Simulation summary

## In₅Al₂PAs₆ in Imm2
PET-OMAD-S+D3(BJ) (machine-learned potential) results
formation energy from the elements: -0.2 eV/atom

## Au2Al2Se3Te in C2
PBE results
formation energy from the elements: -0.4 eV/atom

## Li₂BrCl in Fd3̄m
r2SCAN results
formation energy from the elements: -2.0 eV/atom

## Cd₆S₃Se₂Te in Cm
r2SCAN results
remark: doubtful: it includes the strain energy of another functional's geometry
formation energy from the elements: -0.7 eV/atom

## HfCrN₂ in P4/mmm
PET-OMat-S (machine-learned potential) results
formation energy from the elements: -1.1 eV/atom

## PbCd₅S₂Se₄ in Cm
MACE-MPA-0 (machine-learned potential) results
formation energy from the elements: -0.6 eV/atom

## CaMn₄O₉ in P4/n
PBE+U results
formation energy from the elements: -1.8 eV/atom

## LaYF₆ in P2/m
PET-MAD-S 1.6 (machine-learned potential) results
formation energy from the elements: -4.4 eV/atom

## ZrW₂N₃ in I4/mmm
PBEsol results
formation energy from the elements: -0.6 eV/atom

## Ce₂O₂Te (cerium oxytelluride) in I4/mmm
PBE results
formation energy from the elements: -2.9 eV/atom

## AuHgPbP₂ in Cm
PBE results
remark: doubtful: it includes the strain energy of another functional's geometry
formation energy from the elements: 0.0 eV/atom

## cubic BaTiO3 in Pm-3m
PBE results
formation energy from the elements: -3.1 eV/atom
observed: BaTiO3 (P4mm): formation enthalpy -394.8 kcal/mol

## CaFeO₂ in Cmmm
PBE results
remark: not the ground state
formation energy from the elements: -1.8 eV/atom

## ZrTi₃O₈ in C222
PBEsol results
formation energy from the elements: -3.2 eV/atom

## MgGe₂WO₅ in P3m1
r2SCAN results
remark: doubtful: it includes the strain energy of another functional's geometry
formation energy from the elements: -1.4 eV/atom

## SnWO5 in I4mm
PBE results
formation energy from the elements: -1.7 eV/atom

## Na₃AsS₃ (trisodium trithioarsenite) in R3c
LDA results
remark: doubtful: it includes the strain energy of another functional's geometry
formation energy from the elements: -0.9 eV/atom

## BaCuFeAs₂ in F222
RPBE results
remark: doubtful: it includes the strain energy of another functional's geometry
formation energy from the elements: -0.6 eV/atom

## La₂ScGaO₆ in Fm3̄m
MACE-MPA-0 (machine-learned potential) results
formation energy from the elements: -3.1 eV/atom

## CoAlCu₂ in P4mm
MACE-MPA-0 (machine-learned potential) results
formation energy from the elements: -0.2 eV/atom

## ZrTaNb₂N₄ in Pmm2
PBEsol results
formation energy from the elements: -1.5 eV/atom

## W₃TaGeSi₇ in Imm2
PBE results
remark: doubtful: it includes the strain energy of another functional's geometry
formation energy from the elements: -0.3 eV/atom

## CoV₂O₆ (cobalt(II) metavanadate) in C2/m
LDA results
remark: doubtful: it includes the strain energy of another functional's geometry
formation energy from the elements: -2.2 eV/atom

## MgPb₄SSe₄ in I4mm
MACE-MPA-0 (machine-learned potential) results
formation energy from the elements: -0.7 eV/atom